* reaction Cu(hfac)(vtms)* → Cu(vtms)* + hfac* on Al-terminated θ-CuAl2(001) precovered with 13.7 H per nm², 1.83 nm² cell, hfac: hexafluoroacetylacetonate, vtms: vinyltrimethylsilane, SiC5H12: rev-vdW-DF2 (remark: the surface itself rearranges; the layer rearranges into a higher form than its reference, and a lower one may exist; may include a further rebuilding of the surface) d(Cu–O) at the transition state for the bond being cleaved 2.44 angstrom, ν_imag of the transition state (magnitude, slab frozen) 51 cm^-1, net atomic Bader charges summed over the adsorbate in the transition state -2.66 e, ZPVE correction to the forward barrier height -0.01 eV